Compound, Symmetry, System, Method, Remark, Result
CuAu-ordered AlGaN2, P-4m2, "+2% biaxial strain in the (001) plane, other dimensions held", PBEsol, -, lowest optical phonon at the zone centre (negative if imaginary) 251.8 cm⁻¹
PbSn3O4, -, 2D form, PBEsol, doubtful, lattice constant a 5.424 Å